Simulation summary

Q: What does r²SCAN+rVV10 give for the reaction Hf(NMe2)4 → C8H23HfN4* + H* (by C-H scission; Hf(NMe2)4 = tetrakis(dimethylamido)hafnium) at a full inhibitor layer of methanethiol (bound by MeSH → CH3S* + ½ H2; 6.3 per nm²), less one molecule per cell, on bare Ru(0001) slab (surface cell area 1.57 nm²) (remark: not checked against measurements; the inhibitors move aside, over an unknown barrier)?
A: The transition-state energy referenced to the reactants at infinite separation is 0.09 eV, the activation barrier relative to the adsorbed state is 0.86 eV, the E_TS(inhibited) − E_TS(uninhibited), each at its best site is 3.66 eV and the energy of the adsorbed products relative to the separated reactants is -0.34 eV.

Task: estimate the r²SCAN+rVV10 on rescaled r²SCAN geometries result for the bound vacancy–hydrogen pair in platinum (Pt) in Fm-3m (vacancy creation plus H insertion from a H2 gas reservoir, H–Pt coordination number 3) (remark: not checked against measurements; run without spin, though r2SCAN would give the crystal moments).
Answer: energy of solution ΔE_sol (ZPE not included) 0.69 eV and heat of solution with the ZPE correction calculated in r2SCAN 0.72 eV

Q: What does HSE06 + Boltzmann transport with a constant mean free path give for PPt5Sn in P4/mmm (after r2SCAN structural relaxation) (remark: the same calculation in r2SCAN missed its lab check; the lattice has imaginary phonons at 295 K in one or more functionals)?
A: The Hall carrier concentration n_H at 295 K (from the magnitude of the mean R_H) is 2.68 ×10²² cm⁻³ and the carrier Hall mobility normalised to a mean free path of 1 nm at 295 K is 1.32 cm2/V·s.

Task: estimate the transition-state theory on RPBE//r²SCAN+rVV10 result for the reaction Cl* + H* → HCl(g) (recombinative desorption; both atoms leave one Si atom) with both atoms from the first of two neighbouring top atoms that aren't dimerised (SiH-Cl and SiH-H) on Si(001)-2×1, otherwise covered with H, at +1.5% in-plane strain (2.44 nm² supercell) (remark: r2SCAN+rVV10 missed its lab check on barriers).
Answer: log10[k(400 °C)/s⁻¹] -3.3, log10[k(600 °C)/s⁻¹] 0.7, log10[k(800 °C)/s⁻¹] 3.2 and log10[k(1000 °C)/s⁻¹] 4.9

Task: estimate the DFT (PBEsol) result for (Mg, Ti)-codoped GaN in the rocksalt structure (8.33% and 8.33% of cation sites, respectively) (σ = 0, single SQS configuration, Ga40Mg4Ti4N48) (remark: the same calculation in r2SCAN+rVV10 missed its lab check).
Answer: relative energy with respect to the wurtzite phase 613.4 meV per formula unit

Task: estimate the r2SCAN meta-GGA result for Zn_i in alpha-beryllium oxide (remark: the guest may have taken a host atom's site).
Answer: shortest Zn–O bond length, q = +2 1.81 Å and shortest Zn–O bond length, q = +1 1.86 Å

Task: estimate the HSE06 on r²SCAN+rVV10 geometries result for tetragonal (P42/nmc) ZrO2 with Ce on 6.25% of the cation sites (clamped to the polar phase's (001) plane at -3% biaxial strain, in its own lowest orientation, one quasi-random Zr30Ce2O64 cell) (remark: not checked against measurements).
Answer: highest occupied level relative to that of the polar Pca2_1 film, aligned at the anions -0.14 eV and conduction band minimum relative to that of the polar Pca21 film (aligned at the anions) 0.03 eV

Q: What does PBEsol on HSE06 geometries give for Zr on Si's site next to interstitial O in alpha-quartz SiO2 in P3221 (charge +2, spin 1, about C1 symmetry, nucleus: O with 2 Si at 1.57 to 1.65 Å, 3.31 Å from the atom with the most spin)?
A: The isotropic hyperfine parameter a for ¹⁷O is -3.74 MHz, the b(¹⁷O) in A∥ = a + 2b is -1.81 MHz, the oxygen-17 quadrupole coupling constant (QCC) is -4.88 MHz and the Voronoi spin population of the atom is 0.020 electrons.

Task: estimate the HSE06 on r²SCAN geometries result for Fd-3m Ge_(1−x)Te_x with x = 1.85% (8.1×10²⁰ substitutional Te atoms per cm³) (periodic arrangement of neutral dopant atoms, undoped bulk r2SCAN cell dimensions, without spin-orbit coupling, E_CBM evaluated at L) (remark: not checked against measurements).
Answer: Fermi energy referenced to the CBM (RBA, dopant-free host, same electron density) 0.552 eV and D(E_F) for rigid bands of the pure host at matched electron density 8.3e+21 per eV per cm³

Task: estimate the ωB97X-D3(BJ) result for the gas-phase protolysis RhCp(CO)2 + HI → RhI(CO)2 + CpH.
Answer: length of the newly formed Rh–I bond in the first product 2.53 Å, BO_Mayer(Rh–I) of the new bond in product 1 0.92, Hirshfeld charge of Rh in the first product 0.21 e, length of the new hydrogen–carbon bond in the second reaction product 1.11 Å and Mayer's bond order for the new hydrogen-carbon bond in the second-listed product 0.92

Task: estimate the r²SCAN+rVV10 result for MoO2Cl2 adsorbed on a full inhibitor layer of ethanol (bound by EtOH + OH* → C2H5O* + H2O; 4.1 per nm²), less one molecule per cell, on amorphous TiO2 with 4.1 OH per nm² (1.46 nm² cell) (remark: not checked against measurements; one patch of a glass that a learned potential made).
Answer: ΔE_ads for the molecularly adsorbed state (negative = stable) -1.50 eV

Task: estimate the RPBE//rev-vdW-DF2 result for the reaction SiClI2* → SiClI* + I* on Si-terminated CoSi2(111) (remark: not checked against measurements).
Answer: reaction energy with each species adsorbed separately -0.43 eV